First-principles data

| Compound | Space group | System | Functional | Remark | Result |
|---|---|---|---|---|---|
| MnSnSe4 | P2/m | ultrathin sheet, 1-layer | HSE06 | doubtful | calculated band gap E_g 0.53 eV |
| Li2BaSiTe4 | I-42m | - | PBEsol | - | electron band mass 0.32 m₀ |
| CrAl | Pnma | (010)-oriented surface, 4.1 Å slab | LDA | doubtful: it includes the strain energy of another functional's geometry | surface energy 2.14 J/m^2 |
| LaInOSe2 | P4/nmm | (100)-oriented surface, 8.2 Å slab | PBEsol | - | surface energy 0.50 J/m^2 |
| SnPS3 | R-3 | ultrathin sheet, 2-layer stack | rev-vdW-DF2 | - | calculated smallest valence-to-conduction band gap at the same k-point 1.733 eV |
| BaMgGa3 | I-4m2 | (100)-oriented surface, 13.5 Å slab | HSE06 | - | work function 3.45 eV |
| MnTi3C2As2 | P3m1 | neutral Ti vacancy (VTi) (site 2 of 3), periodic cell with 32 atoms | PBEsol | - | electronic DOS in a window of about ±0.4 eV centered on the Fermi energy 0.458 states/eV per atom; spin polarisation near the Fermi level 1.04 %; cell spin magnetic moment 5.853 Bohr magnetons; maximum atom-resolved spin moment 1.538 Bohr magnetons |
| ytterbium pyrosilicate | - | thin (110)-oriented layer, thickness t ≈ 11 Å | rMS-RPBEl | 4f levels left out | ionization potential (IP) 6.39 eV |